{"formula": "gaseous YEt2(OH)", "case": "name: diethyl(hydroxo)yttrium", "xc": "ωB97M-V//ωB97X-D3(BJ)", "cation relaxation energy (E_rearranged − E_neutral geometry) [eV]": -0.81}
{"formula": "a-InGaZnO (In:Ga:Zn = 1:3:2)", "case": "O atom (bonded to 2 Ga and 1 Zn; 3.53 Å from the defect) at an O vacancy (charge 0; the missing O was bonded to 1 In, 2 Ga and 1 Zn; nearest metals In at 1.6 Å, Ga at 2.0 Å, Zn at 2.1 Å, Ga at 2.2 Å and Zn at 3.6 Å)", "xc": "HSE06 on r2SCAN geometries", "remark": "such values missed their lab check; a learned potential made the glass", "¹⁷O quadrupole coupling constant (C_Q) [MHz]": 5.92}
{"formula": "the reaction HfCpCl3* + H* → HfCl3* + CpH* on Hf/N-terminated HfN(100)", "xc": "optB88-vdW//rev-vdW-DF2", "remark": "the same calculation in rev-vdW-DF2 missed its lab check; the saddle is only one stage's, and another may be higher; DFT didn't follow the whole path", "Ea relative to separately adsorbed reactants [eV]": 1.55}
{"formula": "gaseous Ti(CH3O)3Br", "xc": "ωB97X-D3(BJ)", "μ [D]": 4.31}
{"formula": "ZB gallium(III) arsenide", "case": "boron-vacancy pair (B_{Ga}–V_{Ga}), charge -2, spin 1/2, about Cs symmetry, nucleus: As with 4 Ga at 2.45 to 2.48 Å, 3.97 Å from the atom with the most spin, mean of 2 alike", "xc": "r2SCAN on HSE06 geometries", "CQ(⁷⁵As) [MHz]": 9.38, "Voronoi atomic spin population ρ [electrons]": 0.043}
{"formula": "amorphous In-Ga oxide (In:Ga = 2:1)", "case": "O atom (bonded to 4 In; 3.18 Å from the defect) at interstitial H (charge -1; as a hydroxyl; nearest metals In at 2.5 Å, In at 2.6 Å, In at 2.7 Å, Ga at 2.8 Å and Ga at 3.1 Å)", "xc": "DFT-r2SCAN", "remark": "such values missed their lab check; a learned potential made the glass; metals trap two of the electrons, and in HSE06 such forms are almost never as stable as charge +1; includes a lasting rearrangement of the glass", "¹⁷O quadrupole coupling constant (C_Q) [MHz]": 2.20, "EFG asymmetry parameter η": 0.78}
{"formula": "a-InGaZnO (In:Ga:Zn = 2:2:1)", "case": "O atom (of a hydroxyl; neighbours Zn at 2.08 Å (which has 4 O), Zn at 2.08 Å (5 O), In at 2.18 Å (5 O); H at 0.988 Å; 0.99 Å from the defect) at interstitial H (charge +1; as a hydroxyl; nearest metals Zn at 2.5 Å, Zn at 2.6 Å, Ga at 2.7 Å, In at 2.7 Å and In at 2.9 Å), 1 eV smearing, energy calibration from the experimental ZnO peak position", "xc": "r2SCAN with half a core hole", "remark": "such values missed their lab check; a learned potential made the glass", "onset energy of the oxygen K-edge NEXAFS spectrum at the 0.25 Mb level [eV]": 533.25, "centre of gravity of the oxygen K-edge X-ray absorption spectrum over 528–548 eV [eV]": 540.09, "energy of the 1st of 3 peaks in the oxygen K-edge X-ray absorption spectrum [eV]": 536.9, "energy position of oxygen K-edge XANES peak 2 of 3 [eV]": 539.4, "position of the 3rd of 3 oxygen K-edge X-ray absorption peaks [eV]": 541.5}
{"formula": "reaction 50/3 CuAl2(s) + [Cu(Me-amd)]2(g) → 8/3 Al4C3(s) + 56/3 CuAl(s) + 4 AlN(s) + 9 H2(g)", "case": "Me-amd: N,N'-dimethylacetamidinate", "xc": "optB88-vdW//rev-vdW-DF2", "remark": "this method missed its lab check, putting depositions too far uphill", "Gibbs free energy of reaction at 200 °C and 1 bar partial pressure of each gas [eV]": -22.48, "Gibbs free energy of reaction at 300 °C and 1 bar partial pressure of each gas [eV]": -23.10, "Gibbs free energy of reaction at 400 °C and 1 bar partial pressure of each gas [eV]": -23.72}
{"formula": "an O vacancy with added H near the interface of amorphous La2O3 on amorphous SiO2", "case": "6.0 Å into the amorphous SiO2 from interface 1", "xc": "HISS", "remark": "one site in one model; includes a wider rearrangement of the stack; not checked against measurements", "energy of reaction for passivation, atoms referenced to H2 molecules, Fermi energy at midgap of a-La2O3 (negative = exothermic) [eV]": 0.28}
{"formula": "2H-WS2", "sg": "P63/mmc", "case": "C on S's site next to a vacancy of S, 2H polytype, at the measured lattice, charge 0, C3v symmetry, local vibrational mode: the highest of 2, 2-fold degenerate", "xc": "DFT-r2SCAN", "KE(defect C)/KE(mode)": 0.96}
{"formula": "adsorbed WF6 on a hydroxylated α-Al2O3(0001) slab with 5.1 terminal OH and 5.1 bridging OH per square nanometre", "case": "coverage 0.73 per nm², reacted: WOF6 (with O from the surface, on Al)", "xc": "r2SCAN+rVV10", "remark": "not checked against measurements; other products may be lower", "reactive adsorption energy relative to the gas-phase molecule (negative = exothermic) [eV]": -1.58}
{"formula": "step SiBr3CH3* → SiBr3* + CH3* on the (131) surface of C54-TiSi2 (a < b < c) with Si/Ti termination", "xc": "harmonic transition-state theory on rev-vdW-DF2", "remark": "this method missed its lab check on barriers; only an estimate, as no saddle converged; further bonds break past the saddle", "log10 of the forward rate coefficient in s⁻¹ at 200 °C": 7.2, "log10 of the forward rate coefficient in s⁻¹ at 300 °C": 8.1, "log10 of the forward rate coefficient in s⁻¹ at 400 °C": 8.7, "log10 of the site-normalized backward rate constant in s⁻¹ at unit coverages, 300 °C": -2.5, "log10 of the reaction probability per gas-surface collision at 300 °C": 0.0}
{"formula": "Pd_6 on clean NiAl(110)", "case": "unreacted with the surface", "xc": "r2SCAN+rVV10", "remark": "this method missed its lab check; a larger cell may hold a lower, longer shape", "ΔE(upright or heaped − flat-lying) [eV]": 0.74}
{"formula": "surface reaction HCOOH(ads) + O(ads) → HCOO(ads) + OH(ads) on Mo(110) bearing 6.2 preadsorbed O per nm²", "case": "lateral cell area: 1.12 nm²", "xc": "r2SCAN+rVV10//rev-vdW-DF2", "remark": "the same calculation in rev-vdW-DF2 missed its lab check on clean surfaces' barriers; the layer rearranges into a higher form than its reference, and a lower one may exist", "Ea relative to separately adsorbed reactants [eV]": 0.24}
{"formula": "amorphous In-Ga-Zn oxide (In:Ga:Zn = 3:2:1)", "case": "O atom (bonded to 2 In and 1 Ga; 2.76 Å from the defect) at an O vacancy (charge +2; the missing O was bonded to 1 In, 2 Ga and 1 Zn; nearest metals In at 2.3 Å, Zn at 2.4 Å, Ga at 2.6 Å, Ga at 2.7 Å and Ga at 3.1 Å)", "xc": "HSE06 on r2SCAN geometries", "remark": "such values missed their lab check; a learned potential made the glass", "¹⁷O quadrupole coupling constant (C_Q) [MHz]": 6.04}
{"formula": "monoclinic hafnium dioxide", "case": "aluminum-tantalum pair (Al_{Hf}–Ta_{Hf}), charge +1, spin 1/2, about C1 symmetry, nucleus: Hf with 7 O at 2.03 to 2.28 Å, 2.28 Å from the atom with the most spin", "xc": "PBEsol on HSE06 geometries", "remark": "a lower, rearranged state exists", "Voronoi atomic spin population ρ [electrons]": -0.010}
{"formula": "bare Ir(111)", "case": "band of the rock of CH3 bonded to Al and Ir (the lower in wavenumber of 2 such; one mode per cell) at the reacting site before the step Cl* + AlMe2* → AlMe2Cl (earlier: AlMe2Cl monomer dissociates at its bond to Cl), 1.0 nm² cell", "xc": "DFT-PBEsol", "remark": "such values missed their lab check in r2SCAN+rVV10", "wave number (harmonic) [1/cm]": 671}
{"formula": "Al7BN8", "sg": "Cm", "case": "Pt on B's site, an ordered alloy, with the pure elements as reservoirs", "xc": "r2SCAN with HSE06 band edges", "remark": "not converged with the cell's size; not checked against measurements", "energy of defect formation with the Fermi level at the gap centre [eV]": 4.44, "favored charge state for the Fermi level at the gap center [e]": -1}
{"formula": "otherwise H-passivated (110) surface of Si", "case": "band of the Ge-Cl stretch of Cl bonded to Ge (one mode per cell) at the reacting site after the step SiH2Cl2(g) → SiH2Cl* + Cl* (at two bonded surface atoms (bare Ge and bare Ge)), A_cell = 1.3 nm²", "xc": "rev-vdW-DF2", "remark": "not checked against measurements; the product may have lower forms; less sure, as it couples to atoms that were held", "IR intensity per cell with the field normal to the surface [km/mol]": 2.9}
{"formula": "ceria (cerium(IV) oxide)", "case": "iridium dopant on a cerium site", "xc": "DFT-r2SCAN", "remark": "the spin is unsure; this charge state isn't settled", "on-site magnetic moment of Ir in the +6 charge state, integrated over the PAW sphere [Bohr magnetons]": 1.40, "on-site magnetic moment of Ir in the +3 charge state, integrated over the PAW sphere [Bohr magnetons]": 0.91, "on-site magnetic moment of Ir in the 0 charge state, integrated over the PAW sphere [Bohr magnetons]": 0.80}
{"formula": "amorphous GaZnO_x (Ga/Zn = 5/1)", "case": "Ga atom (bonded to 4 O; 3.45 Å from the defect) at an O vacancy holding two H (charge +2; as one H on metal and a hydroxyl; the missing O was bonded to 3 Ga; nearest metals Ga at 1.8 Å, Ga at 1.8 Å, Ga at 2.5 Å, Ga at 3.3 Å and Ga at 3.4 Å)", "xc": "DFT-r2SCAN", "remark": "not checked against measurements; a learned potential made the glass; without the cell's charged background, about 0.2 eV higher per unit of positive charge; with the core hole its sign may differ", "ΔEB(Ga 1s, initial state) with respect to the pristine-film Ga average [eV]": 0.49, "Ga 1s binding energy shift without final-state effects, relative to the same atom in the absence of the defect [eV]": 0.10}
{"formula": "ZrF2 adsorbed on Al-terminated D023-ZrAl3(110)", "xc": "rev-vdW-DF2", "net adsorbate charge (Bader partitioning of the electron density) [e]": 0.00, "ΔΦ_ads at an area of 1.47 nm² per adsorbate [eV]": 0.26, "largest harmonic frequency of the adsorbed species [1/cm]": 606}
{"formula": "reaction Si3H8* → SiH3SiH2SiH2* + H* on Si-terminated CoSi2(111) precovered with 0.7 iPr-dad per nm²", "case": "1.49 nm² cell, iPr-dad: 1,4-diisopropyl-1,4-diazabutadiene", "xc": "RPBE//rev-vdW-DF2", "apparent activation barrier, referenced to the gas-phase reactant [eV]": 0.93}
{"formula": "cubic nickel disilicide", "sg": "No. 225", "case": "oxygen interstitial, in equilibrium with H2O and H2 at 1 bar each, compound phases excluded", "xc": "RPBE on rescaled r2SCAN geometries", "remark": "not checked against measurements", "log10 of the equilibrium concentration of dissolved O in atoms per host atom at 100 °C": -22.4, "log10 of the equilibrium concentration of dissolved O in atoms per host atom at 400 °C": -13.1, "log10 of the equilibrium concentration of dissolved O in atoms per host atom at 800 °C": -8.6}
{"formula": "Si(OH)3-NH2 + H3PO4 reaction in water (Si–N bond breaking, silicon nitride cluster model)", "case": "6 additional explicit H₂O, etchant at 1 mol L⁻¹, associative reaction path", "xc": "ωB97M-V/SMD//B3LYP-D4", "remark": "this method missed its lab check; the change with temperature is unreliable; ωB97M-V's Si-N barriers are far below those from measured etch rates", "overall free-energy barrier ΔG‡ (80 °C, largest climb from the reactants or any earlier minimum) [kJ/mol]": 26.7, "base-10 logarithm of the per-bond Eyring rate in s⁻¹ at 80 °C and an etchant concentration of 1 mol L⁻¹": 8.9, "overall free-energy barrier ΔG‡ (160 °C, largest climb from the reactants or any earlier minimum) [kJ/mol]": 33.0, "base-10 logarithm of the per-bond Eyring rate in s⁻¹ at 160 °C and an etchant concentration of 1 mol L⁻¹": 9.0}
{"formula": "SiCl4(ads) → SiCl3(ads) + Cl(ads) on iPr-dad-precovered (0.6 nm⁻²) Ni/Si-terminated NiSi(111)", "case": "1.54 nm² cell, iPr-dad: 1,4-diisopropyl-1,4-diazabutadiene", "xc": "optB88-vdW//rev-vdW-DF2", "remark": "the same calculation in rev-vdW-DF2 missed its lab check on clean surfaces' barriers; the saddle is mainly another motion than the bond's breaking", "activation barrier relative to the adsorbed reactant [eV]": 0.39, "apparent activation barrier, referenced to the gas-phase reactant [eV]": -0.27}
{"formula": "bixbyite In2O3", "sg": "Ia-3", "case": "Ir on In's site, on the In site with 6 O neighbours at a mean 2.18 Å, net spin 2 μB at charge +2 and 1 μB at charge +1", "xc": "DFT-HSE06", "remark": "such barriers missed their lab check, and real ones can be far lower", "Marcus barrier for electron capture in charge state +2 [eV]": 0.15}
{"formula": "c-boron nitride", "case": "nitrogen vacancy, net spin moment: 1 μB for charge 0, 0 μB for charge -1", "xc": "DD-r2SCAN", "remark": "a lower electronic state was found; such values missed their lab check", "E_rel (q = 0, from the q = -1 geometry) [eV]": 1.85, "Huang-Rhys parameter for charge state 0, from the relaxed geometry of charge state -1": 24, "effective mode energy in charge state 0, one-dimensional 0/-1 configuration coordinate [meV]": 73, "E_rel (q = -1, from the q = 0 geometry) [eV]": 1.42, "Huang-Rhys parameter for charge state -1, from the relaxed geometry of charge state 0": 19, "effective mode energy in charge state -1, one-dimensional 0/-1 configuration coordinate [meV]": 71}
{"formula": "(-111)-oriented monoclinic ZrO2 after surface hydroxylation (4.5 × 10¹⁴ OH/cm² in bridging sites)", "case": "C atom (bonded to 3 H and C) of intact adsorbed butanal, surface coverage 0.75 nm⁻²", "xc": "r2SCAN ΔSCF on r2SCAN+rVV10 geometries", "remark": "not checked against measurements; a bond of the surface opens", "core-level C 1s binding-energy shift (relative to C bonded to 3 H and C in gaseous butanal) [eV]": -0.84, "initial-state part of the C 1s shift (relative to C bonded to 3 H and C in gaseous butanal) [eV]": -0.01, "final-state (screening) part of the C 1s shift (relative to C bonded to 3 H and C in gaseous butanal) [eV]": -0.83}
{"formula": "V_O near the SiO2/relaxed Si0.25Ge0.75(001) interface", "case": "0.5 Å from interface 2 on the amorphous SiO2 side, site bound to 2 Si, Fermi energy at the Si0.25Ge0.75 valence band edge, chemical potential from molecular O2", "xc": "DFT-r2SCAN", "remark": "one site in one model; not checked against measurements", "ΔEf, charge state 0 [eV]": 5.06}
{"formula": "amorphous InZnO_x (In/Zn = 2/1)", "case": "O atom (neighbours In at 2.10 Å (which has 5 O), In at 2.15 Å (3 O), In at 2.20 Å (6 O); 3.15 Å from the defect) at an O vacancy (charge 0; the missing O was bonded to 3 In; nearest metals In at 1.6 Å, In at 2.0 Å, In at 2.4 Å, Zn at 3.1 Å and In at 3.5 Å)", "xc": "LAK on r2SCAN geometries", "remark": "such values missed their lab check; a learned potential made the glass", "¹⁷O quadrupole coupling constant (C_Q) [MHz]": 5.02, "EFG asymmetry parameter η": 0.59}
{"formula": "Ru at the Ir(111)/Ti(0001) coincidence interface", "case": "A = 1.02 nm² per solute, coincidence lattice of 16:13 surface meshes, azimuthal rotation 13.9°, Ti strained by 2.7% and 2.7%", "xc": "DFT-r2SCAN", "remark": "not checked against measurements; an idealized interface, with no sites tried inside the Ti; the interface's composition is only metastable; a lower structure may exist; the conductor would break within itself first", "ΔE_seg at the Ti fracture surface, referenced to the substitutional solute in bulk Ir (< 0 favors segregation) [eV]": 0.11}